DFT results

Calculations on triclinic C16H20N10O8Zn [P-1, No. 2] with HSE yield a calculated VBM–CBM gap of 4.51 eV.